1. ScAl2InN4 in Pmmm: DFT (LDA) (remark: doubtful) hole effective mass (harmonic mean over directions) 0.507 m₀